First-principles data

According to r2SCAN meta-GGA, Sc_{Zr} in tetragonal ZrOS (P4/nmm) (substitution level 1/8) has a lattice constant a of 3.605 Å, a lattice constant c of 6.360 Å, a mean distance from the doped site to its 4 nearest neighbours of 2.167 Å and a change in volume per atom of -0.017 %.
At the DFT (PBE) level, C_{i}^× in B1 ZrN (54 atoms per supercell) shows a largest shift of a host atom of 1.430 Å.